With HSE06+D3(BJ), we obtain for HfTiV2Se2Te6 in P1 a DOS within ~0.4 eV of E_F of 0.277 states/eV per atom, a spin polarization around the Fermi energy of 29.61 % and a largest atomic spin magnetic moment of 1.835 μB.
Calculations on Zr3TaNb8 in R3m, #160 ((10-10) in-plane biaxial strain of +0.5%) with HSE06 yield a DOS within ~0.4 eV of E_F of 1.286 states/eV per atom, an E(ε) − E(0) of 0.250 meV atom⁻¹ and a half-trace of the in-plane stress tensor (compression negative) of 0.465 GPa.
Calculations on CaCu2O3 in Pmmn, #59 with PBEsol yield a DOS within ~0.4 eV of E_F of 0.284 states/eV per atom.
With r²SCAN, we obtain for Cr4AlN3 in P63/mmc, #194 a DOS within ~0.4 eV of E_F of 0.428 states/eV per atom, a spin polarization around the Fermi energy of 11.54 % and a largest atomic spin magnetic moment of 2.837 μB.
Calculations on MnIr3O8 in R-3m, #166 (+1% strain applied along the [11-20] axis) with rev-vdW-DF2+SOC yield a DOS within ~0.4 eV of E_F of 0.584 states/eV per atom, a largest atomic spin magnetic moment of 2.829 μB and a largest single-atom μ_orb (magnitude) of 0.050 μB.
With LDA, we obtain for TaNi2Al2Ge in I4/mmm a DOS within ~0.4 eV of E_F of 0.329 states/eV per atom.
Calculations on CrWN2 in Cm, #8 ((001) in-plane biaxial strain of -0.75%) with TM yield a DOS within ~0.4 eV of E_F of 0.424 states/eV per atom and a largest atomic spin magnetic moment of 2.317 μB.
Calculations on MnGa2PO8 in Cmmm with PBEsol yield a DOS within ~0.4 eV of E_F of 0.318 states/eV per atom, a spin polarization around the Fermi energy of 60.35 %, a modulus of rigidity (Hill average) of 116.3 GPa, a Hill-averaged Young's modulus of 294.6 GPa, a largest atomic spin magnetic moment of 2.071 μB and an isotropic Poisson ratio (VRH) of 0.267.